Computed values

Within transition-state theory on optB88-vdW//r2SCAN+rVV10 (no better than guessing on published processes), the initial uptake of MoCl5 after the inhibitor (dimethylamino)trimethylsilane (100 Pa; a layer with a one-molecule gap in each cell wherever it stays) on pristine TiC(100) against an amorphous SiO2 surface carrying 4.1 OH groups per nm² (p_precursor = 10 Pa) (remark: r2SCAN+rVV10 missed its lab check on sticking probabilities; first steps on ideal surfaces, not a film's selectivity; one patch of a glass that a learned potential made; the slab has a lower form; this approach missed its lab check on selectivity) is found to have a log₁₀ of the uptake-rate ratio of TiC(100) to SiO2 at 250 °C of 5.6.